Computed values

Compound  Symmetry  Case  Method  Calculated direct gap Eg,dir [eV]
TeAsI  P21/m  -  rMS-RPBEl  1.018
Hg3S2Se  Cmc21  (010) surface, 3.6 Å film  HISS+SOC  2.008